{"compound": "substitutional sodium on an zirconium site in a-Zr41Si11N48", "system": "averaged over sites", "method": "RPBE on r²SCAN geometries", "remark": "not checked against measurements; a learned potential made the glass; other atoms move most in some hops; some hops don't start from their lowest state; some hops differ from the host atom's; sites were chosen for an easy hop of the host's atom", "activation energy of the vacancy hop relative to Zr's own (barrier difference less binding) [eV]": -1.17}